First-principles data

r2SCAN with HSE06 band edges gives Cl_O in O6 Sc1 Y3 [R-3] (18f site, fractional coordinates 0.03, 0.21, 0.4) a zero-phonon line energy E_ZPL for capture of a hole by the defect with charge 0 of 5.02 eV, a Franck–Condon relaxation energy on hole trapping by the 0 charge state of 1.21 eV, an average phonon energy for hole capture in charge state 0 of 52 meV, a HR factor S, lower limit (h⁺ capture, charge state 0) of 23.2, a ΔEb (classical, nonradiative hole capture, q = 0) of 2.98 eV and a luminescence band maximum for radiative capture of a hole by the defect with charge 0 of 3.80 eV. DFT (r2SCAN) predicts that the (131) surface of S1 Sc2 Se2 [C2/m] (outermost layer S, subsurface Sc4Se4, from the bulk band edges) has an electron affinity of 4.48 eV.